Computed values

When tetragonal Ba$_6$SiGeO$_2$ (#121) (-3% uniaxial strain along [110]) is calculated with DFT (r2SCAN), the strain energy is 5.846 meV per atom and the σ (uniaxial, tension positive) is -1.937 GPa.
We ran rVV10 on Sb2AsS2 (C2/m) (+4.5% biaxial strain in the (100) plane, other dimensions held) and found that its strain energy is 26.21 meV per atom and its average in-plane normal stress (+ tensile, − compressive) is 3.226 GPa.
When CoCuAl2 (I4/mmm) (+1% uniaxial strain along [110]) is calculated with PET-OMAD-S (machine-learned potential), the strain energy is 0.275 meV per atom and the σ (uniaxial, tension positive) is 0.730 GPa.
We ran PET-OMat-S (machine-learned potential) on tetragonal Sr$_2$HfNiO$_6$ (#123) (-2.25% biaxial strain in the (110) plane) and found that its strain energy is 11.11 meV per atom and its average in-plane normal stress (+ tensile, − compressive) is -6.329 GPa.
We ran DFT (r2SCAN) on alpha-gallium sesquioxide (#167) (+2.25% shear strain between [0001] and [11-20]) and found that its strain energy is 1.385 meV per atom and its τ$_{shear}$ is 1.995 GPa.
We ran DFT (r2SCAN) on rhombohedral barium bismuth oxide (#148) (-1% uniaxial strain along [0001]) and found that its strain energy is 0.788 meV per atom and its σ (uniaxial, tension positive) is -1.326 GPa.
When C2H6N10O2 (P-1) (+2% biaxial strain in the (001) plane) is calculated with rVV10, the strain energy is 1.323 meV per atom and the average in-plane normal stress (+ tensile, − compressive) is 1.115 GPa.
When tetragonal Pb$_4$SnS$_3$Se$_2$ (#139) (+1% uniaxial strain along [110]) is calculated with DFT (r2SCAN), the strain energy is 1.035 meV per atom and the σ (uniaxial, tension positive) is 1.233 GPa.
When rhombohedral Ge$_2$STe (#160) (-0.75% biaxial strain in the (0001) plane) is calculated with optB88-vdW, the strain energy is 0.776 meV per atom and the average in-plane normal stress (+ tensile, − compressive) is -0.643 GPa.
When trigonal Ge$_3$SSe$_3$Te$_2$ (#156) (-1.2% biaxial strain in the (0001) plane) is calculated with r2SCAN+D3(BJ) (remark: doubtful), the strain energy is 2.093 meV per atom.
We ran MACE-MPA-0 (machine-learned potential) on tetragonal LaCrCl$_2$F$_4$ (#139) (+1% biaxial strain in the (001) plane) and found that its strain energy is 2.605 meV per atom and its average in-plane normal stress (+ tensile, − compressive) is 1.701 GPa.
When tetragonal Ti$_4$CuAl (#123) (-1.5% biaxial strain in the (110) plane) is calculated with EAM (force field), the strain energy is 3.299 meV per atom and the average in-plane normal stress (+ tensile, − compressive) is -2.206 GPa.
We ran MACE-MPA-0 (machine-learned potential) on orthorhombic CoFe (#67) (+3.38% shear strain between [010] and [100]) and found that its strain energy is 5.576 meV per atom and its τ$_{shear}$ is 4.569 GPa.
We ran DFT (PBEsol) on Ge2Bi2Te5 (Cm) (+1.6% biaxial strain in the (100) plane, other dimensions held) and found that its strain energy is 4.697 meV per atom and its average in-plane normal stress (+ tensile, − compressive) is 1.502 GPa.
When monoclinic In$_4$N$_3$P (#8) (+2.4% biaxial strain in the (001) plane) is calculated with DFT (PBEsol), the strain energy is 9.945 meV per atom and the average in-plane normal stress (+ tensile, − compressive) is 3.958 GPa.
When hexagonal close-packed titanium (+1% biaxial strain in the (11-20) plane, other dimensions held) is calculated with spline MEAM (force field), the strain energy is 2.689 meV per atom and the average in-plane normal stress (+ tensile, − compressive) is 2.413 GPa.
When rhombohedral MnCo$_4$Te$_6$ (#148) (-3% biaxial strain in the (0001) plane) is calculated with DFT (PBEsol) (remark: not the ground state; doubtful), the strain energy is 15.60 meV per atom.
We ran DFT (PBEsol) on rhombohedral calcium nitride chloride (#166) (+4.5% shear strain between [1-100] and [11-20]) and found that its strain energy is 5.684 meV per atom and its τ$_{shear}$ is 2.174 GPa.
We ran DFT (PBEsol) on η-AuSn$_4$ (#68) (+4.5% shear strain between [010] and [001]) (remark: doubtful) and found that its strain energy is 0.901 meV per atom.
When hexagonal Ti$_2$PtAl$_3$ (#194) (+1% biaxial strain in the (0001) plane) is calculated with MS-B86bl (remark: doubtful), the strain energy is 2.333 meV per atom and the average in-plane normal stress (+ tensile, − compressive) is 2.445 GPa.
We ran PET-MAD-S 1.6 (machine-learned potential) on Ca2SrAl2As4 (C2/m) (+4.5% shear strain between [001] and [010]) and found that its strain energy is 2.812 meV per atom and its τ$_{shear}$ is 0.649 GPa.
When orthorhombic VW$_3$ (#71) (-2.4% biaxial strain in the (010) plane) is calculated with SevenNet-l3i5 (machine-learned potential), the strain energy is 19.15 meV per atom and the average in-plane normal stress (+ tensile, − compressive) is -8.481 GPa.
We ran r2SCAN+D3(BJ) on trigonal mercury monoxide (#154) (-1.5% biaxial strain in the (10-10) plane) and found that its strain energy is 1.986 meV per atom and its average in-plane normal stress (+ tensile, − compressive) is -1.136 GPa.
We ran rVV10 on triclinic C$_6$H$_6$N$_4$O$_2$ (#2) (-1.5% biaxial strain in the (001) plane) and found that its strain energy is 0.405 meV per atom and its average in-plane normal stress (+ tensile, − compressive) is -0.484 GPa.